According to r2SCAN+rVV10, Cs₂CuBi (Cmcm, orthorhombic) has a mean atomic volume of 41 Å3/atom.
According to r2SCAN+rVV10, vacancy-ordered double perovskite cesium zirconium bromide has a mean atomic volume of 35 Å3/atom.
According to GGA-PBE, vanadium borate (C2/c, monoclinic) has a volumetric mass density of 4.07 g cm⁻³, an energy above the lowest-energy combination of other phases of 90 meV per atom and an E_coh per atom of 6.44 eV/atom.
At the r2SCAN+U level, ScMoO2(OH)2 (Fdd2) shows a max. AM spin splitting of 0.18 eV, an average altermagnetic spin splitting of 0.050 eV and an energy of the lowest non-altermagnetic order relative to the lowest altermagnetic order of 1.0 meV per magnetic atom.
According to r²SCAN, In₄PbBi₅ (R3m, rhombohedral) has a total magnetic moment per atom of 0.0 Bohr magnetons per atom.
According to r²SCAN, Li3PdF5 (Cmcm) has a formation energy per atom of -2.5 eV/atom.
According to HSE, Mg₂ScCr₃O₈ (C2, monoclinic) has a calculated bandgap energy of 4.9 eV.
At the r²SCAN level, HoAuSn (F-43m) shows a volumetric mass density of 10.82 g cm⁻³ and an energy above the lowest-energy combination of other phases of -181 meV per atom.
At the GGA-PBE level, AcTe₂ (P4/nmm, tetragonal) shows a mean atomic volume of 35 Å3/atom.
According to GGA-PBE, NbAl (Fd3̄m, cubic) has a total magnetic moment per atom of 0.0 Bohr magnetons per atom.
At the r2SCAN+U level, LaMn₂AsF₄ (I4̄m2, tetragonal) shows a volumetric mass density of 4.50 g cm⁻³ and an energy above the lowest-energy combination of other phases of 157 meV per atom.
At the GGA-PBEsol level, Sc₆NpO₁₂ (R3̄, rhombohedral) (remark: the magnetic order is undecided) shows a max. atomic moment of 0.94 μB, a μ_0M of 0.05 T and a min(E_non-FM) − E_FM of 0.0 meV per magnetic atom.
According to r2SCAN+rVV10, Mg2SiS4 (I-42m) has a total magnetic moment per atom of 0.0 Bohr magnetons per atom.
According to r2SCAN+U, Sr3Fe3W2O12 (C2) has a formation energy per atom of -2.4 eV/atom.
At the r²SCAN level, SmZn₃As₄ (R3m, rhombohedral) shows a formation energy per atom of -0.5 eV/atom.
According to an independent-particle absorption spectrum (r2SCAN, shifted to HSE06's gap), Ga₂B₃P₅O₂₀ (C2, monoclinic) (gap: HSE06, wavelength: 589, thickness: 500) has a calculated absorption onset offset E_onset − E_g of 0.40 eV, a 589 nm refractive index of 1.57 and a birefringence at 589 nm of 0.011.